Task: estimate the DFT-PBE result for substitutional Sn (SnCo) in fcc cobalt (1/27 substitution).
Answer: unit-cell edge length a 3.550 angstrom, average nearest-neighbor distance at the 12-coordinate dopant site 2.601 angstrom and volumetric strain based on volume per atom 2.752 %

Task: estimate the DFT (LDA) result for ordered Cd₀.₅Zn₀.₅Se (space group P3m1).
Answer: unit-cell edge length a 4.072 angstrom, cell parameter along the c axis 6.756 angstrom, mass density 5.748 g/cm^3, average nearest-neighbor distance 2.461 angstrom and minimum nearest-neighbour distance 2.410 angstrom

Task: estimate the DFT (LDA) result for Ba2PCl (space group R-3m).
Answer: unit-cell edge length a 4.556 angstrom and cell parameter along the c axis 21.87 angstrom
As measured, it has a = 4.63, c = 22.71 Å (anti-α-NaFeO2 type).

Task: estimate the DFT-PBEsol result for hafnium mononitride (HfN) (space group Immm).
Answer: unit-cell edge length a 3.175 angstrom, b lattice parameter 3.176 angstrom, cell parameter along the c axis 4.488 angstrom, mass density 14.13 g/cm^3, average nearest-neighbor distance 2.244 angstrom and average distance from Hf to its 6 nearest neighbors 2.245 angstrom
When HfN (NaCl type, Fm-3m) is measured, the density is 13.8 g/cm³ (X-ray density).

Task: estimate the DFT-PBEsol result for Al₃In₃P₄As₂ (space group Cm).
Answer: unit-cell edge length a 15.03 angstrom, b lattice parameter 4.055 angstrom and cell parameter along the c axis 9.660 angstrom

Q: What does DFT-r2SCAN give for a Si atom occupying a P lattice site (SiP) in Al₂Ga₂N₂AsP (space group P2) (1/4 substitution)?
A: The unit-cell edge length a is 5.091 angstrom, the b lattice parameter is 4.944 angstrom, the cell parameter along the c axis is 4.974 angstrom, the average nearest-neighbor distance at the 4-coordinate dopant site is 2.361 angstrom and the volumetric strain based on volume per atom is 0.415 %.

Q: What does DFT-r2SCAN give for a B atom occupying a C lattice site (BC) in tantalum tungsten carbide (TaWC) (space group P3m1) (1/9 substitution)?
A: The unit-cell edge length a is 3.089 angstrom, the cell parameter along the c axis is 4.772 angstrom, the average nearest-neighbor distance at the 6-coordinate dopant site is 2.181 angstrom and the volumetric strain based on volume per atom is 0.447 %.

Q: What does DFT-PBE give for a Cd atom occupying a Mg lattice site (CdMg) (12-fold site) in Mg-La compound Mg₁₇La₂ (space group P6₃/mmc) (1/34 substitution)?
A: The unit-cell edge length a is 10.34 angstrom, the cell parameter along the c axis is 10.13 angstrom, the average nearest-neighbor distance at the 12-coordinate dopant site is 3.228 angstrom and the volumetric strain based on volume per atom is -0.451 %.

Task: estimate the DFT-PBE result for magnesium tin phosphide (MgSnP₂) (space group I4̄2d).
Answer: unit-cell edge length a 5.935 angstrom, cell parameter along the c axis 11.60 angstrom, mass density 3.332 g/cm^3, average nearest-neighbor distance 2.547 angstrom and minimum nearest-neighbour distance 2.543 angstrom

Task: estimate the DFT-PBE result for a Ge atom occupying an Al lattice site (GeAl) (site 1 of 2) in ordered In₀.₃₇₅Ga₀.₃₇₅Al₀.₂₅N (space group Cm) (1/4 substitution).
Answer: unit-cell edge length a 22.65 angstrom, b lattice parameter 3.329 angstrom, cell parameter along the c axis 5.785 angstrom, average nearest-neighbor distance at the 4-coordinate dopant site 1.975 angstrom and volumetric strain based on volume per atom 1.232 %

Q: What does DFT-r2SCAN give for tantalum niobium nitride (Ta₅NbN₆) (space group Pmm2)?
A: The unit-cell edge length a is 2.942 angstrom, the b lattice parameter is 8.661 angstrom and the cell parameter along the c axis is 5.097 angstrom.

Q: What does DFT-PBEsol give for a S atom occupying a N lattice site (SN) in willemite-II silicon nitride (1/16 substitution)?
A: The unit-cell edge length a is 6.553 angstrom, the average nearest-neighbor distance at the 3-coordinate dopant site is 2.125 angstrom and the volumetric strain based on volume per atom is 4.503 %.

Q: What does DFT-r2SCAN give for zinc-blende AlAs (space group F-43m)?
A: The unit-cell edge length a is 5.676 angstrom, the mass density is 3.700 g/cm^3, the average nearest-neighbor distance is 2.458 angstrom and the minimum nearest-neighbour distance is 2.458 angstrom.
When it is measured, a = 5.662 Å (cubic) and the density is 3.7 g/cm³ (zincblende, 298 K).

Task: estimate the DFT-PBE result for a Bi atom occupying a Se lattice site (BiSe) (site 2 of 2) in HgCd₅Se₂Te₄ (space group P3m1) (1/6 substitution).
Answer: unit-cell edge length a 4.612 angstrom, cell parameter along the c axis 22.59 angstrom, average nearest-neighbor distance at the 4-coordinate dopant site 2.896 angstrom and volumetric strain based on volume per atom 1.395 %

Task: estimate the DFT-PBEsol result for a Si atom occupying an As lattice site (SiAs) in marcasite-type ruthenium diarsenide (space group Pnnm) (1/16 substitution).
Answer: unit-cell edge length a 5.454 angstrom, b lattice parameter 6.149 angstrom, cell parameter along the c axis 2.954 angstrom, average nearest-neighbor distance at the 4-coordinate dopant site 2.442 angstrom and volumetric strain based on volume per atom -0.360 %

Q: What does DFT-r2SCAN give for a Sb atom occupying a Hf lattice site (SbHf) in tin hafnium oxide (SnHfO₄) (space group Cmmm) (1/4 substitution)?
A: The unit-cell edge length a is 6.784 angstrom, the b lattice parameter is 6.820 angstrom, the cell parameter along the c axis is 3.220 angstrom, the average nearest-neighbor distance at the 6-coordinate dopant site is 2.101 angstrom and the volumetric strain based on volume per atom is 0.945 %.

Task: estimate the PBE+D3(BJ) result for Sn₃Se₅S (space group R3).
Answer: unit-cell edge length a 6.591 angstrom, cell parameter along the c axis 17.92 angstrom, mass density 5.787 g/cm^3, average nearest-neighbor distance 2.667 angstrom and mean interlayer spacing ⟨d⟩ 5.973 angstrom

Q: What does DFT-PBEsol give for As substituting for S in MgCo2S4 (space group Fd-3m) (1 in 16)?
A: The unit-cell edge length a is 9.697 angstrom, the average nearest-neighbor distance at the 4-coordinate dopant site is 2.387 angstrom and the volumetric strain based on volume per atom is 0.987 %.

Task: estimate the DFT-r2SCAN result for SbTiNbO6 (space group P-1).
Answer: unit-cell edge length a 4.848 angstrom, b lattice parameter 5.511 angstrom and cell parameter along the c axis 8.640 angstrom

Task: estimate the PBE+D3(BJ) result for a Cl atom occupying a Se lattice site (ClSe) in ordered Ta₀.₇₅Nb₀.₂₅S₁.₇₅Se₀.₂₅ (space group P3m1) (1/4 substitution).
Answer: unit-cell edge length a 3.311 angstrom, cell parameter along the c axis 23.64 angstrom, average nearest-neighbor distance at the 3-coordinate dopant site 2.562 angstrom and volumetric strain based on volume per atom 0.137 %

Q: What does DFT-PBEsol give for Sr substituting for Y (7-fold site) in LaY2LuO6 (space group Pm) (1 in 6)?
A: The unit-cell edge length a is 5.904 angstrom, the b lattice parameter is 3.775 angstrom, the cell parameter along the c axis is 6.346 angstrom, the average nearest-neighbor distance at the 7-coordinate dopant site is 2.575 angstrom and the volumetric strain based on volume per atom is 2.746 %.

Task: estimate the DFT-PBE result for hafnium niobium carbide (HfNbC₂) (space group Pmmn).
Answer: unit-cell edge length a 3.220 angstrom, b lattice parameter 4.570 angstrom and cell parameter along the c axis 6.454 angstrom

Q: What does DFT-r2SCAN give for scandium copper aluminum oxide (ScCu₂AlO₄) (space group P3̄m1)?
A: The unit-cell edge length a is 3.029 angstrom and the cell parameter along the c axis is 11.39 angstrom.

Q: What does DFT-PBEsol give for ordered RuGe₀.₅Si₀.₅ (space group P2₁)?
A: The unit-cell edge length a is 4.754 angstrom, the b lattice parameter is 4.762 angstrom, the cell parameter along the c axis is 4.769 angstrom, the mass density is 9.318 g/cm^3, the average nearest-neighbor distance is 2.411 angstrom and the β (conventional cell) is 90.95 degrees.

Q: What does r²SCAN+D3(BJ) give for ordered MoS₀.₇₅Se₀.₇₅Te₀.₅ (space group P3m1)?
A: The unit-cell edge length a is 3.304 angstrom and the cell parameter along the c axis is 26.12 angstrom.

Q: What does DFT-PBEsol give for cadmium chromium selenide (CdCrSe₂) (space group R3m)?
A: The unit-cell edge length a is 4.152 angstrom, the cell parameter along the c axis is 20.59 angstrom, the mass density is 5.224 g/cm^3, the average nearest-neighbor distance is 2.517 angstrom and the minimum nearest-neighbour distance is 2.478 angstrom.

Q: What does DFT-PBEsol give for an In atom occupying a Cd lattice site (InCd) in ordered Cd₀.₅Zn₀.₅O (space group Pmn2₁) (dopant: In, 25%)?
A: The unit-cell edge length a is 3.406 angstrom, the b lattice parameter is 6.068 angstrom, the cell parameter along the c axis is 5.281 angstrom, the average nearest-neighbor distance at the 4-coordinate dopant site is 2.119 angstrom and the volumetric strain based on volume per atom is -0.148 %.

Q: What does DFT-PBE give for an Ag atom occupying a Hg lattice site (AgHg) in potassium mercury antimonide (KHgSb) (space group P6̄m2) (1/8 substitution)?
A: The unit-cell edge length a is 4.848 angstrom, the cell parameter along the c axis is 5.411 angstrom, the average nearest-neighbor distance at the 3-coordinate dopant site is 2.726 angstrom and the volumetric strain based on volume per atom is -0.994 %.

Q: What does DFT-r2SCAN give for a Sb atom occupying a Zn lattice site (SbZn) (4-fold site) in zinc tin oxide (Zn₂Sn₃O₈) (space group P6₃mc) (1/4 substitution)?
A: The unit-cell edge length a is 6.412 angstrom, the average nearest-neighbor distance at the 4-coordinate dopant site is 2.181 angstrom and the volumetric strain based on volume per atom is 4.933 %.

Task: estimate the DFT-PBEsol result for a Cd atom occupying an As lattice site (CdAs) in K₂As₂SnS₆ (space group P3̄) (1/6 substitution).
Answer: unit-cell edge length a 6.561 angstrom, cell parameter along the c axis 7.377 angstrom, average nearest-neighbor distance at the 3-coordinate dopant site 2.579 angstrom and volumetric strain based on volume per atom -1.158 %

Task: estimate the DFT-PBE result for ordered Al₀.₂In₀.₄Ga₀.₄P (space group I4̄m2).
Answer: unit-cell edge length a 4.012 angstrom and cell parameter along the c axis 28.57 angstrom

Q: What does DFT-PBE give for the Ti-Al compound TiAl₄ (space group C2/m)?
A: The unit-cell edge length a is 5.082 angstrom, the b lattice parameter is 2.939 angstrom, the cell parameter along the c axis is 11.33 angstrom, the mass density is 3.093 g/cm^3, the average nearest-neighbor distance is 2.794 angstrom and the average distance from Ti to its 12 nearest neighbors is 2.869 angstrom.